{"formula": "In3GaSe3S", "sg": "Pm", "case": "sheet, 3 layers", "xc": "DFT (r2SCAN)", "remark": "doubtful", "ionization potential [eV]": 5.46}
{"formula": "BiGaO₃", "sg": "R3c, no. 161", "case": "(11-20) surface, 5.5 Å slab", "xc": "r2SCAN+rVV10", "ionization potential [eV]": 5.37}
{"formula": "zinc-blende indium antimonide", "case": "(1 1 0) surface, 9.4 Å slab", "lab value": "ionisation energy = 4.84 eV (single crystal, (110) face, 1x1 surface)", "xc": "DFT (PBE)", "ionization potential [eV]": 4.57}
{"formula": "barium selenite (BaSeO₃)", "sg": "P2₁/m, no. 11", "case": "(0 1 0) surface, 5.6 Å slab", "xc": "HSE06@PBE", "ionization potential [eV]": 7.27}
{"formula": "B4 magnesium oxide", "case": "(10-10) surface, 8.6 Å slab", "lab value": "MgO (Fm-3m): ionisation energy = 6.7 eV (MIES)", "xc": "DFT (PBE)", "ionization potential [eV]": 5.42}
{"formula": "Ga₃PSb₂", "sg": "Imm2, no. 44", "case": "(0 1 0) surface, 19.0 Å slab", "xc": "DFT (PBEsol)", "ionization potential [eV]": 4.57}
{"formula": "alpha-cristobalite silica", "sg": "P4₁2₁2, no. 92", "case": "(0 0 1) surface, 8.8 Å slab", "lab value": "SiO2 (amorphous): ionisation energy = 9.4 eV", "xc": "DFT (PBEsol)", "ionization potential [eV]": 8.12}
{"formula": "Bi2Se3", "sg": "Pnma", "case": "(100) surface, 17.5 Å film", "xc": "PBEsol+D3", "ionization potential [eV]": 5.30}
{"formula": "Ga₂Al₂P₃Cl₃", "case": "(100) thin film, ca. 10 Å thick, in the ordered crystal's own setting, outermost P sites occupied by As", "xc": "DFT (PBEsol)", "ionization potential [eV]": 5.36}
{"formula": "Si3GeSn2", "sg": "Imm2", "case": "(100) surface, 4.1 Å film, hydrogen-capped", "xc": "DFT (PBEsol)", "ionization potential [eV]": 4.78}
{"formula": "SnGeBi₄Se₈", "case": "ultrathin sheet", "xc": "DFT (r2SCAN)", "remark": "doubtful", "ionization potential [eV]": 5.84}
{"formula": "CdZn₂O₃", "sg": "P3m1, no. 156", "case": "(11-20) surface, 6.7 Å slab", "xc": "PBEsol+D3", "ionization potential [eV]": 5.84}
{"formula": "rock-salt potassium chloride", "case": "(1 1 0) surface, 15.8 Å slab", "lab value": "KCl (Fm-3m): ionisation energy = 8.72 eV (photoelectric threshold)", "xc": "hybrid DFT (HSE06)", "ionization potential [eV]": 6.76}
{"formula": "Sn2GeSiO8", "sg": "Cmm2", "case": "(010) surface, 9.6 Å film", "xc": "DFT (PBEsol)", "ionization potential [eV]": 7.16}
{"formula": "Al₃As₂Sb", "sg": "Imm2, no. 44", "case": "(1 0 0) surface, 4.1 Å slab", "xc": "DFT (PBEsol)", "ionization potential [eV]": 5.48}
{"formula": "MgAl2N2", "sg": "R-3m", "case": "(11-20) surface, 4.5 Å film", "xc": "hybrid DFT (HSE06)", "ionization potential [eV]": 4.13}
{"formula": "Pb₃SSeTe", "sg": "I4mm, no. 107", "case": "(1 0 0) surface, 8.7 Å slab", "xc": "DFT (PBE)", "ionization potential [eV]": 4.57}
{"formula": "2H-WSSe", "case": "ultrathin sheet, 2-layer", "xc": "DFT (LDA)", "remark": "doubtful", "ionization potential [eV]": 4.60}
{"formula": "rubidium hexafluorostannate (Rb₂SnF₆)", "sg": "P-3m1, no. 164", "case": "(10-10) surface, 21.4 Å slab", "xc": "HSE06@PBE", "ionization potential [eV]": 9.28}
{"formula": "lithium tetrafluoroaluminate (LiAlF₄)", "case": "(110) thin film, t ≈ 9 Å, outermost F atoms replaced with Cl", "xc": "DFT (r2SCAN)", "ionization potential [eV]": 8.55}
{"formula": "cadmium chloride (CdCl₂)", "sg": "R-3m, no. 166", "case": "ultrathin sheet, 2-layer", "xc": "DFT (LDA)", "ionization potential [eV]": 8.22}
{"formula": "In₂GaAlAs₄", "sg": "Cm, no. 8", "case": "(0 1 0) surface, 6.3 Å slab", "xc": "LAK", "ionization potential [eV]": 5.33}
{"formula": "WMoTe2S2", "case": "sheet", "xc": "DFT (r2SCAN)", "ionization potential [eV]": 5.14}
{"formula": "rock-salt LiCl", "sg": "Fm-3m", "case": "(001) surface, 12.7 Å film", "xc": "DFT (LDA)", "ionization potential [eV]": 7.18}